PdAu3Al4 (Cc, #9) by PET-OMat-S (machine-learned potential) (remark: doubtful: the cell and its end members may not have kept one structure) -> energy of mixing from AuAl and PdAl in the Pnma structure -10.09 meV/atom